Simulation summary

| Crystal | Symmetry | Case | Functional | Remark | Isotropic ¹¹⁵In hyperfine coupling a [MHz] | Axial ¹¹⁵In hyperfine coupling b (A∥ = a + 2b) [MHz] |
|---|---|---|---|---|---|---|
| zincblende InP | - | hydrogen–vacancy defect pair (Hᵢ–V(P)), charge +1, spin 1/2, about Cs symmetry, nucleus: In with 4 P at 2.55 to 2.56 Å, 4.23 Å from the atom with the most spin, mean of 2 alike | HSE06 | this charge is never the stable one; the isotropic part lacks core polarization | 136 | 7.84 |
| monoclinic HfO₂ | - | hydrogen–indium defect pair (Hᵢ–In(Hf)), charge +1, spin 1/2, about C1 symmetry, nucleus: In with 6 O at 2.07 to 2.33 Å, part of the defect, 2.51 Å from the atom with the most spin | DD-PBE0 on HSE06 geometries | the isotropic part lacks core polarization | -116 | 2.29 |
| bixbyite In₂O₃ | Ia-3 | nitrogen–nitrogen defect pair (NO–NO), charge +2, spin 1, about C2 symmetry, nucleus: In with 4 O at 2.10 to 2.14 Å and 2 N at 2.25 Å, 2.25 Å from the atom with the most spin | HSE06 | the isotropic part lacks core polarization | -144 | 10.5 |